## L21 Co2MnSn, N at an interstitial site (N(i))
r²SCAN results
N binding energy (one added atom): -1.25 eV
ΔV_rel(N_i): 13.2 Å^3
M_tot(host cell + one N atom) − M_tot(host cell): 1.66 Bohr magnetons